Calculated properties

tetragonal Zr4Al (space group I4/m, no. 87), (0 0 1)-oriented surface, thickness t = 8.5 Å
functional: TM
computed band-gap energy: 0.00 eV